formula, system, theory, average net Bader charge of 2 sulfur atoms at a distance of 4.0 Å from the defect centre [e], "Q_Mo (Bader, single atom at r = 4.1 Å from the defect centre) [e]"
2H-MoS2, "Ti-O pair (Ti_Mo–O_S), 2H polytype, experimental lattice constants, charge state 0", r2SCAN, -0.63, 1.28